| Compound | Space group | System | Method | Average outward relaxation of the first-neighbor shell around the defect [Å] | Largest displacement magnitude among host-lattice atoms [Å] |
|---|---|---|---|---|---|
| Ge<sub>3</sub>BiGaTe<sub>6</sub> | Cm | v<sub>Te</sub><sup>0</sup> (site 5 of 6), 33-atom cell | rVV10 | 0.415 | 0.429 |
| PtGaSi | P4/nmm | Pt<sub>Si</sub><sup>0</sup>, 24-atom cell | r²SCAN | 0.143 | 0.143 |
| YOs<sub>2</sub>Si<sub>2</sub> | I4/mmm | v<sub>Si</sub><sup>0</sup>, 25-atom cell | r²SCAN | -0.185 | 0.256 |
| Nb<sub>3</sub>V<sub>2</sub>C<sub>2</sub>N<sub>3</sub> | P3m1 | Va<sub>N</sub><sup>0</sup> (next to 3 Nb and 3 V), 40-atom cell | r²SCAN | 0.044 | 0.114 |
| Nb8As3P5 | Cmm2 | neutral Nb vacancy (site 3 of 5), 32-atom cell | r²SCAN | 0.006 | 0.059 |
| Ba<sub>2</sub>SiSe<sub>5</sub> | Cm | Se<sub>Si</sub><sup>0</sup>, 32-atom cell | r²SCAN | 0.170 | 0.777 |
| NbRu3Ni2Al4 | Amm2 | neutral Al vacancy (next to 6 Al, 2 Ni and 6 Ru), 40-atom cell | r²SCAN | -0.013 | 0.062 |
| Cd<sub>5</sub>Zn<sub>2</sub>S<sub>6</sub>Se | R3m | v<sub>S</sub><sup>0</sup> (site 3 of 6), 42-atom cell | HSE | -0.382 | 0.559 |
| LaZrPd<sub>6</sub> | P4/mmm | Pd<sub>Zr</sub><sup>0</sup>, 32-atom cell | r²SCAN | 0.001 | 0.080 |
| TaFePt<sub>2</sub> | I4/mmm | v<sub>Fe</sub><sup>0</sup>, 36-atom cell | r²SCAN | -0.019 | 0.062 |
| La2PdSi3 | Fmmm | neutral Pd vacancy, 24-atom cell | r²SCAN | 0.019 | 0.043 |
| Pt<sub>9</sub>In<sub>2</sub>Bi | P4/mmm | Bi<sub>In</sub><sup>0</sup>, 24-atom cell | r²SCAN | 0.036 | 0.085 |